- PbZn3Se2Te2 (space group Cm): DFT-LDA E_form -0.30 eV atom⁻¹
- Ba₂MgS₂Br₂ (space group #139): PBEsol+D3(BJ) E_form -2.20 eV atom⁻¹